Computed values

Within HSE06 hybrid DFT, ThZrO4 in #15 is found to have a theoretical bandgap of 6.0 eV.

Cs3Ni2O5 in #8 was studied in r2SCAN+U (remark: the magnetic order is undecided), where its maximum magnetic moment on an individual atom equals 1.87 μ_B, its J_s equals 0.05 T and its energy gain of the FM state over the most stable alternative spin configuration equals -257 meV per magnetic atom.

BaAg2SiSe4 in #121 was studied in HSE06 hybrid DFT, where its V/N equals 26 Å³ per atom.

Within r2SCAN+U, Co3Al3Cr2O12 in #146 is found to have a bulk modulus K of 240 GPa.

LaRu5As3 in Cmcm was studied in r2SCAN meta-GGA, where its formation enthalpy equals -0.4 eV per atom.

Within r2SCAN+U, BaSr3Co4O12 in P-1 (remark: the crystal is unstable) is found to have an O2 release energy of -1.90 eV per molecule.

vacancy-ordered double perovskite cesium hexachlorotellurate(IV) was studied in HSEsol, where its theoretical E_g^dir equals 3.59 eV, its density equals 3.49 g/cm³ and its energy relative to competing phases equals -93 meV atom⁻¹. In experiments on Cs2TeCl6 (Fm-3m), the density is 3.5 g/cm³ (K2PtCl6 type, 298 K, pycnometry in CCl4).

Cr2Ge7Se10 in #6 was studied in a learned potential, which relaxed it where DFT didn't, where its average atomic volume at the MLIP-relaxed geometry equals 21.75 Å³ per atom, its formation energy of the structure optimised solely with a machine-learnt potential equals -0.324 eV per atom and its distance to the convex hull for the structure optimised solely with a machine-learnt potential equals 59 meV atom⁻¹.

Mg3Sn2P4Te in #1 was studied in r2SCAN with spin-orbit coupling, where its spin-orbit split-off energy Δ_SO (r2SCAN) equals 0.193 eV, its r2SCAN spin splitting at the valence band maximum equals 0.000 meV, its Rashba parameter at the VBM (r2SCAN) equals 0.05 eV Å, its r²SCAN spin-splitting energy ΔE at the CBM equals 2 meV and its Rashba parameter at the conduction band minimum (r2SCAN) equals 0.18 eV Å.

Within a fit to the RPA's screening (on r2SCAN's bands), KLuP2S6 in #43 is found to have a range-separation parameter of 1.17 Å⁻¹.

Within DD-r2SCANH with spin-orbit coupling, monoclinic Cu2SiS3 in #9 is found to have an energy by which the lowest direct gap exceeds the band gap with the DD-r2SCANH functional of 0.00 eV.

CsPrS2 in P63/mmc was studied in GGA-PBE, where its formation enthalpy equals -1.8 eV per atom.

Within r2SCAN meta-GGA, Li2Cr2Si2O11 in #146 is found to have a V/N of 14 Å³ per atom.

Within HSE06 hybrid DFT, InOOH-type scandium oxide hydroxide is found to have a theoretical E_g^dir of 6.46 eV, a density of 3.42 g/cm³ and an energy relative to competing phases of 19 meV atom⁻¹. Experimentally, ScO(OH) (orthorhombic, Cmcm) has a density of 3020 kg/m³.

LaIr2Si2 in I4/mmm was studied in r2SCAN meta-GGA, where its formation enthalpy equals -1.1 eV per atom.

SrLa2BeO5 in #140 was studied in r2SCAN meta-GGA, where its theoretical bandgap equals 4.2 eV.